Simulation summary

| crystal | space group | system | theory | result | observed |
|---|---|---|---|---|---|
| HgIn2Te4 | I-42m | - | DFT (r2SCAN) | calculated density 6.19 g cm⁻³; signed distance to the hull of all other phases (positive above) -23 meV atom⁻¹; cohesive energy 2.46 eV/atom | HgIn2Te4 (defect chalcopyrite, I-4): density = 6.34 g/cm³ (298 K) |
| K2LiCrF6 | Fm-3m | - | r2SCAN+rVV10 | calculated density 3.40 g cm⁻³; signed distance to the hull of all other phases (positive above) -61 meV atom⁻¹; cohesive energy 4.49 eV/atom | - |
| NiGeSi2 | R-3m | - | DFT (PBE) | calculated density 4.65 g cm⁻³; signed distance to the hull of all other phases (positive above) 72 meV atom⁻¹; cohesive energy 4.59 eV/atom; density of states at the Fermi energy 0.22 per eV per atom | - |
| CsBaPtAu | F-43m | - | DFT (r2SCAN) | calculated density 8.70 g cm⁻³; signed distance to the hull of all other phases (positive above) 223 meV atom⁻¹; cohesive energy 3.38 eV/atom; density of states at the Fermi energy 0.00 per eV per atom | - |
| YbThB₄C₄ | P4/m | - | DFT (r2SCAN) | calculated density 7.65 g cm⁻³; signed distance to the hull of all other phases (positive above) 16 meV atom⁻¹; cohesive energy 6.79 eV/atom; density of states at the Fermi energy 0.27 per eV per atom | - |
| 1144-type CsCaFe₄As₄ | - | - | DFT (r2SCAN) | calculated density 5.43 g cm⁻³; signed distance to the hull of all other phases (positive above) 9 meV atom⁻¹; cohesive energy 3.76 eV/atom; density of states at the Fermi energy 0.57 per eV per atom | - |
| barium zirconate | Imma | - | DFT (r2SCAN) | calculated density 6.18 g cm⁻³; signed distance to the hull of all other phases (positive above) -52 meV atom⁻¹; cohesive energy 6.85 eV/atom | BaZrO3 (cubic, Pm-3m): density = 6.26 g/cm³ (theoretical (X-ray) density) |
| LiReMn₂H₆ | Fm3̄m | - | r2SCAN+rVV10 | calculated density 6.52 g cm⁻³; signed distance to the hull of all other phases (positive above) 79 meV atom⁻¹; cohesive energy 3.15 eV/atom | - |
| LuCo₂Be₃ | P6/mmm | - | DFT (r2SCAN) | calculated density 7.62 g cm⁻³; cohesive energy 4.38 eV/atom; density of states at the Fermi energy 0.56 per eV per atom | - |
| CeMg₈Al | C2/m | - | DFT (PBE) | calculated density 2.59 g cm⁻³; signed distance to the hull of all other phases (positive above) 43 meV atom⁻¹; cohesive energy 2.01 eV/atom; density of states at the Fermi energy 0.96 per eV per atom | - |
| SrPdPb | P6̄2m | - | DFT (r2SCAN) | calculated density 8.61 g cm⁻³; cohesive energy 3.56 eV/atom; density of states at the Fermi energy 0.449 per eV per atom | - |
| LiCa₂IO₆ | R3̄ | - | DFT (PBE) | calculated density 4.24 g cm⁻³; signed distance to the hull of all other phases (positive above) -111 meV atom⁻¹; cohesive energy 4.34 eV/atom | - |
| L12 Ni₃Sn | - | - | DFT (PBE) | calculated density 9.40 g cm⁻³; signed distance to the hull of all other phases (positive above) -18 meV atom⁻¹; cohesive energy 4.54 eV/atom; density of states at the Fermi energy 0.53 per eV per atom | - |
| La3EuO4Se2 | Pm | - | DFT (r2SCAN) | calculated density 6.46 g cm⁻³; signed distance to the hull of all other phases (positive above) 13 meV atom⁻¹; cohesive energy 6.27 eV/atom; density of states at the Fermi energy 0.53 per eV per atom | - |
| ScCuSi₂ | P4/nmm | - | DFT (r2SCAN) | calculated density 4.41 g cm⁻³; signed distance to the hull of all other phases (positive above) 159 meV atom⁻¹; cohesive energy 4.71 eV/atom; density of states at the Fermi energy 0.42 per eV per atom | - |
| Na3Li(O2)2 | P-6m2 | - | DFT (r2SCAN) | calculated density 2.57 g cm⁻³; cohesive energy 3.27 eV/atom | - |
| Ba3NiO4 | R-3c | - | r2SCAN+U | calculated density 6.02 g cm⁻³ | - |
| YTi₃Se | P4/nmm | - | optB86b-vdW | calculated density 5.52 g cm⁻³; signed distance to the hull of all other phases (positive above) 91 meV atom⁻¹; density of states at the Fermi energy 0.75 per eV per atom | - |
| YScPt2 | P21/m | - | DFT (r2SCAN) | calculated density 10.75 g cm⁻³; signed distance to the hull of all other phases (positive above) 10 meV atom⁻¹; cohesive energy 6.20 eV/atom; density of states at the Fermi energy 0.57 per eV per atom | - |
| lithium nickel oxide | C2/m | - | DFT (r2SCAN) | calculated density 4.89 g cm⁻³; signed distance to the hull of all other phases (positive above) 19 meV atom⁻¹; cohesive energy 4.52 eV/atom | LiNiO2 (R-3m): density = 4.8 g/cm³ |
| Nb9Rh | P4/mmm | - | DFT (PBE) | calculated density 8.81 g cm⁻³; signed distance to the hull of all other phases (positive above) 29 meV atom⁻¹; cohesive energy 6.96 eV/atom; density of states at the Fermi energy 1.14 per eV per atom | - |
| CoAuGa3 | P4/nmm | - | DFT (r2SCAN) | calculated density 9.74 g cm⁻³; cohesive energy 3.49 eV/atom; density of states at the Fermi energy 0.32 per eV per atom | - |
| ScInF6 | R-3 | - | DFT (PBE) | calculated density 3.30 g cm⁻³; signed distance to the hull of all other phases (positive above) 0 meV atom⁻¹; cohesive energy 4.90 eV/atom | - |
| Sr2CoRuO6 | C2/m | - | r2SCAN+U | calculated density 5.82 g cm⁻³; signed distance to the hull of all other phases (positive above) 12 meV atom⁻¹ | - |
| rubidium fluorosilicate | P3̄m1 | spin polarisation off | DFT (r2SCAN) | calculated density 3.87 g cm⁻³; cohesive energy 4.68 eV/atom | Rb2SiF6 (Fm-3m): density = 3.332 g/cm³ |
| LuHf₂TaO₈ | C2 | - | DFT (r2SCAN) | calculated density 10.14 g cm⁻³; signed distance to the hull of all other phases (positive above) 55 meV atom⁻¹; cohesive energy 7.59 eV/atom | - |
| LaCo3 | R-3m | - | DFT (PBE) | calculated density 7.35 g cm⁻³; signed distance to the hull of all other phases (positive above) -5 meV atom⁻¹; cohesive energy 4.89 eV/atom; density of states at the Fermi energy 0.96 per eV per atom | - |
| LiCoNiGe | F4̄3m | - | DFT (r2SCAN) | calculated density 7.43 g cm⁻³; cohesive energy 3.95 eV/atom; density of states at the Fermi energy 0.29 per eV per atom | - |
| silver gallium telluride | P4̄m2 | - | r2SCAN+rVV10 | calculated density 5.95 g cm⁻³; signed distance to the hull of all other phases (positive above) 32 meV atom⁻¹; cohesive energy 3.07 eV/atom | AgGaTe2 (I-42d): cohesive energy = 2.81 eV per atom (heat of atomization); AgGaTe2 (chalcopyrite, I-42d): density = 6.05 g/cm³ (X-ray) |
| sodium monophosphide | P2₁2₁2₁ | - | LAK | calculated density 2.14 g cm⁻³; signed distance to the hull of all other phases (positive above) -18 meV atom⁻¹ | - |
| sodium perrhenate | Cmcm | - | r2SCAN+rVV10 | calculated density 4.86 g cm⁻³; signed distance to the hull of all other phases (positive above) 30 meV atom⁻¹; cohesive energy 5.39 eV/atom | NaReO4 (I41/a): density = 5.39 g/cm³ |
| Li₂CoGe | F4̄3m | - | DFT (r2SCAN) | calculated density 4.70 g cm⁻³; signed distance to the hull of all other phases (positive above) 111 meV atom⁻¹; cohesive energy 3.11 eV/atom; density of states at the Fermi energy 0.25 per eV per atom | - |